Calculations on the step Co(CH$_{3}$N(CH$_{2}$)CH$_{2}$CH$_{2}$N(CH$_{3}$)CH$_{3}$)Cl$_{2}$* → CoCl$_{2}$* + CH$_{3}$N(CH$_{2}$)CH$_{2}$CH$_{2}$N(CH$_{3}$)CH$_{3}$* on the Co/Si-terminated CoSi$_{2}$(110) surface with rev-vdW-DF2 yield a Co-N distance in the transition state (breaking bond) of 4.49 Å, a magnitude of the transition state's imaginary frequency (rigid slab) of 210 cm-1, a net Bader charge on the adsorbate in the transition state of -1.60 e and a zero-point correction to the forward barrier of -0.08 eV.